Simulation summary

Formula & Symmetry & Case & Theory & Calculated band gap [eV] & measured \\
\hline
α-YC$_{2}$ & - & biaxially strained by +1% in the (001) plane & HISS & 0.0 & unstrained YC2 (CaC2 type (C11a), body-centred tetragonal, I4/mmm): band gap = 0 eV (a metal, no gap) \\
cubic scandium palladium phosphide (ScPdP) & F-43m, no. 216 & - & PBEsol+DMFT & 0.6 & - \\
cubic hafnium platinum silicide (HfPtSi) & F-43m, no. 216 & +1% strain applied along the [001] axis & HSE06 & 1.8 & - \\
trigonal Zn$_{2}$STe & P3m1, no. 156 & - & SCAN & 0.7 & ZnS0.5Te0.5 (alloy): band gap = 2.36 eV \\
CaZn2H3O3F3 & Cm & - & HSE06 & 5.6 & - \\
monoclinic Au$_{2}$Ga$_{2}$SeS$_{3}$ & Cm, no. 8 & - & HSE06 & 2.5 & - \\
ScV2N3 & Immm & - & HSE06 & 0.0 & - \\
hexagonal intermetallic Ti$_{3}$Ir$_{2}$PdAl$_{3}$ & P-62m, no. 189 & - & GGA-PBEsol & 0.0 & - \\
tetragonal intermetallic Zr$_{4}$PdAu & P4/mmm, no. 123 & - & HISS & 0.0 & - \\
tetragonal intermetallic LaNiGa$_{3}$ & I-4m2, no. 119 & - & r²SCAN & 0.0 & - \\
monoclinic yttrium lutetium nitride (Y$_{5}$LuN$_{6}$) & C2/m, no. 12 & - & HSE06 & 1.1 & - \\
trigonal In$_{3}$PAsSb & P3m1, no. 156 & - & HISS & 0.3 & - \\
Mg2ZnCd3Se3Te3 & Cm & - & rMS-RPBEl & 1.0 & - \\
cubic intermetallic W$_{3}$Nb & Pm-3n, no. 223 & - & HSE12s & 0.0 & - \\
rhombohedral zirconium ruthenium silicide (Zr$_{2}$Ru$_{3}$Si) & R-3m, no. 166 & - & HSE06 & 0.0 & - \\
Al2SSe2 & C2/m & - & DD-RSH-CAM & 2.1 & - \\
monoclinic Sc$_{3}$AsS$_{2}$Se$_{4}$ & Cm, no. 8 & +0.75% strain applied along the [010] axis & HSE06+D3(BJ) & 1.4 & - \\
rhombohedral titanium nitride (Ti$_{3}$N$_{4}$) & R-3m, no. 166 & lattice fixed to that of Hf$_{3}$N$_{4}$ & WC & 0.0 & unstrained Ti3N4 (phase not stated): optical gap = 0.93 eV \\
rhombohedral NaIO$_{3}$ & R3m, no. 160 & - & r2SCAN+D4 & 2.6 & - \\
hexagonal intermetallic Ti$_{3}$Co & P6$_{3}$/mmc, no. 194 & lattice fixed to that of Ti$_{3}$Ga & HSE12s & 0.0 & unstrained Ti3Co (phase not stated): band gap = 0 eV (a metal, no gap) \\
Cd2BeZnS3Se & Pm & - & HSE06 & 2.4 & - \\
CaLaCoCu & Amm2 & on the lattice of CaLaIrCu & HSE06 & 0.0 & - \\
triclinic ZnCd$_{4}$S$_{3}$Te$_{2}$ & P1, no. 1 & - & GLLB-SC & 1.7 & - \\
Cs6Te2SeS & P3 & - & DD-PBE0 & 3.4 & - \\